DFT results

restructured clean β-Si3N4(0001) after N-to-Cl exchange of 4.0 N nm⁻² at 3 Cl per N removed, surface unit cell of 1.50 nm² by r2SCAN+rVV10 (remark: a rebuilt layer, which a real surface needn't reach; from a provisional projection) -> ⟨ICOHP⟩ of intact Si–N back bonds before modification (lifted surface Si bearing 3 added Cl) -11.18 eV, post-modification average ICOHP of the intact back-bonds to N from a raised surface Si coordinated to 3 added Cl -7.79 eV